Computed values

Formula & Symmetry & Case & Theory & Remark & Result & experiment \\
\hline
ScBi$_{2}$FeO$_{6}$ & R3, No. 146 & neutral V$_\text{O}$ (site 1 of 2), calculated in a cell of 30 atoms & DFT-PBEsol & not the ground state; doubtful: the moment doesn't fit the electron count, so bands are partly filled on this k-mesh & calculated largest spacing between adjacent energy levels near the Fermi level 0.350 eV; calculated E$_{LUMO}$ − E$_{HOMO}$ 0.000 eV & - \\
N-phase NaNbO$_{3}$(11$\bar{2}$0) & - & 5.4 Å thick film & DFT (LDA) & - & electron affinity 2.5 eV & - \\
HfTiS$_{4}$ & C2/c, No. 15 & atomically thin sheet, 2 monolayers & DFT-r2SCAN & - & electron affinity 5.6 eV & - \\
TiTaAl$_{6}$ & Cmmm, No. 65 & neutral V$_\text{Al}$ (site 3 of 3), 32-atom supercell, referenced to the pure elements & rSCAN & doubtful: it includes the strain energy of another functional's geometry & E$_{form}$ 2.3 eV & - \\
rutile (TiO$_{2}$) & - & (001) facet, 5.8 Å thick film & DFT (LDA) & - & specific surface energy 1.4 J/m² & TiO2 (rutile, P42/mnm): mean surface energy 2.2 J/m² (anhydrous surface) \\
MgO & Fm$\bar{3}$m, No. 225 & Au$_\text{Mg}$, 12.5% Au doping & DFT-PBEsol & doubtful: the moment doesn't fit the electron count, so bands are partly filled on this k-mesh & net magnetic moment of the simulation cell (spin only) 0.892 μB; maximum spin magnetic moment on a single atom 0.432 μB & - \\
Cu$_{3}$Ru & Pm$\bar{3}$m, No. 221 & - & BLYP & doubtful: it includes the strain energy of another functional's geometry & formation energy per atom 0.3 eV per atom & - \\
Mg$_{2}$Cd$_{3}$ZnO$_{6}$ & C2/m, No. 12 & - & MACE-MPA-0 (machine-learned potential) & - & bulk modulus B 137 GPa & - \\